First-principles data

Compound, Case, Method, Remark, Lower limit of log10 of the uptake rate on TiN(100) over that on SiO2 (150 °C), Lower limit of log10 of the uptake rate on TiN(100) over that on SiO2 (250 °C), Lower limit of log10 of the uptake rate on TiN(100) over that on SiO2 (350 °C), Upper limit of log10 of the uptake rate on TiN(100) over that on SiO2 (150 °C), Upper limit of log10 of the uptake rate on TiN(100) over that on SiO2 (250 °C), Upper limit of log10 of the uptake rate on TiN(100) over that on SiO2 (350 °C)
bare (100) face of TiN vs. amorphous SiO2 with 4.1 OH per nm², "initial uptake of pentakis(dimethylamido)tantalum with no inhibitor, P_prec = 10 Pa", transition-state theory on rev-vdW-DF2//r2SCAN+rVV10 (no better than guessing on published processes), "this method missed its lab check on sticking probabilities; first steps on ideal surfaces, not a film's selectivity; one patch of a glass that a learned potential made; the limits are for a further step that takes 1 s or no time; the slab has a lower form; this approach missed its lab check on selectivity", -7.9, -10.7, -12.5, -4.0, -4.9, -5.5